Compound; Symmetry; System; Functional; Result
Al2B3N5; I-4m2; +1% biaxial strain in the (100) plane; DFT-PBEsol; calculated smallest direct gap 3.072 eV
PbZnSSe; P63mc; at 2 GPa; r2SCAN+rVV10; lowest zone-center optical phonon frequency (negative if imaginary) 21.35 1/cm